TaN (11-20) (P-62m) on an As2O5 (100) substrate was studied in r2SCAN+rVV10 with HSE06 band edges (remark: this method failed a lab check: a barrier's change between two metals on one substrate), where its Ec − EF at the interface equals -0.06 eV and its EF − Ev at the interface equals 3.85 eV.
Within HSE06+SOC, AlAs0.625Sb0.375/In0.25Al0.75As on In0.25Al0.75As(001) is found to have a band offset CBM(In0.25Al0.75As) − CBM(AlAs0.625Sb0.375) of 0.053 eV, a band offset VBM(AlAs0.625Sb0.375) − VBM(In0.25Al0.75As) of 0.412 eV, a computed bandgap of AlAs0.625Sb0.375 of 1.464 eV and a computed bandgap of In0.25Al0.75As of 1.929 eV.
TiCu on ZnO(0001) was studied in r2SCAN with HSE06 band edges (remark: this method failed its lab check), where its Ec − EF at the interface equals -0.79 eV and its EF − Ev at the interface equals 3.29 eV.
P63/mmc Pr(0001) on P63/mmc Pt2B(0001) was studied in r2SCAN+rVV10, where its ideal work of separation (W_sep) equals 3.69 J/m², its minimum interfacial distance equals 2.77 Å and its ΔΦ (Pr relative to Pt2B) equals -2.13 eV.